Computed values

Mn8O13F3 (Pm) was studied in HSE06, where its calculated least direct gap equals 0.85 eV.
Ba2PbTeO6 (C2/m) was studied in r2SCAN, where its calculated least direct gap equals 3.25 eV and its calculated band gap with spin-orbit coupling equals 2.23 eV.
Within HSE06, BaNiCrS3 (Cmcm) is found to have a calculated least direct gap of 0.64 eV.
Within HSE06, Eu(NO3)3 (P21/c) is found to have a calculated least direct gap of 2.84 eV.
Within r2SCAN, LuAgS2 (I41/amd) is found to have a calculated least direct gap of 2.93 eV.
LiCu3S2 (Ibam) was studied in r2SCAN, where its calculated least direct gap equals 1.21 eV.
Within HSE06, C20H24Cl4N2O4Pd (P-1) is found to have a calculated least direct gap of 2.94 eV and a calculated band gap with spin-orbit coupling of 2.91 eV.
TlCd2NpO6 (R3) was studied in r2SCAN, where its calculated least direct gap equals 0.68 eV and its calculated band gap with spin-orbit coupling equals 0.52 eV.
Within HSE06, PaOCl (C2/m) is found to have a calculated least direct gap of 1.25 eV.
BaAc2PtO5 (P4/mbm) was studied in HSE06, where its calculated least direct gap equals 3.99 eV, its calculated band gap with spin-orbit coupling equals 3.45 eV and its calculated least direct gap with spin-orbit coupling equals 3.67 eV.
Within HSE06, Ba2YF7 (P21/c) is found to have a calculated least direct gap of 9.21 eV and a calculated band gap with spin-orbit coupling of 9.20 eV.
Within HSE06, Sr(SeH)I (P63mc) is found to have a calculated least direct gap of 4.37 eV, a calculated band gap with spin-orbit coupling of 4.24 eV and a calculated least direct gap with spin-orbit coupling of 4.27 eV.
LiYCl4 (I41/a) was studied in HSE06, where its calculated least direct gap equals 5.97 eV and its calculated band gap with spin-orbit coupling equals 5.94 eV.
K3NaBe2H8 (P-3m1) was studied in HSE06, where its calculated least direct gap equals 6.10 eV and its calculated band gap with spin-orbit coupling equals 5.61 eV.
Within r2SCAN, AgAsF6 (P-31c) is found to have a calculated least direct gap of 2.87 eV.
Ca2LaTaO6 (C2/m) was studied in HSE06, where its calculated least direct gap equals 5.14 eV, its calculated band gap with spin-orbit coupling equals 4.92 eV and its calculated least direct gap with spin-orbit coupling equals 5.13 eV.